When gaseous InEt(hmds) (name: (bis(trimethylsilyl)amido)(ethyl)indium) is calculated with ωB97X-D3(BJ), the E<sub>ZPE</sub> is 7.998 eV.